First-principles data

At the LDA level, Mg3ZnS4 (C2/m) (under biaxial strain of -2.4% in the (010) plane) (remark: doubtful) shows an average electron effective mass of 0.30 m_0.
According to r2SCAN, Th2N2Te (I4/mmm) has an average electron effective mass of 0.57 m_0.
According to rSCAN, Ga4Al3N7 (R3m) has an average electron effective mass of 0.24 m_0.
According to PBE, KInS2 (R-3m) (+1.5% biaxial strain in the (0001) plane, other dimensions held) has an average electron effective mass of 0.22 m_0.
At the r2SCAN level, ZrSiO4 (Cmmm) (on the lattice of ZrGeO4) shows an average electron effective mass of 0.54 m_0.
According to r2SCAN, Na2Zn2O3 (P43212) (+2% biaxial strain in the (100) plane, other dimensions held) has an average electron effective mass of 0.28 m_0.
According to PBEsol, columbite magnesium niobate (sheared by +0.75% between the [100] and [010] axes) (remark: doubtful) has an average electron effective mass of 3.04 m_0.
At the PBE level, YScInN3 (P3m1) shows an average electron effective mass of 0.47 m_0.
At the r2SCAN level, InGa2P3 (I-4m2) (ε_[100] = -1.2%, uniaxial) shows an average electron effective mass of 0.13 m_0.
At the r²SCAN+D4 level, Al3GaP4 (P-43m) shows an average electron effective mass of 0.41 m_0.
At the rVV10 level, GaB3N2P2 (Pmm2) shows an average electron effective mass of 0.50 m_0.
At the RPBE level, LaYNb2O8 (I-4) (remark: doubtful) shows an average electron effective mass of 3.45 m_0.